According to DFT-r2SCAN, neutral P on the Ga site (4-fold site) in Al<sub>4</sub>Ga<sub>2</sub>N<sub>3</sub>P<sub>3</sub> (space group Cm) (relative to the pure elements, supercell of 24 atoms) has a defect formation energy of 2.35 eV.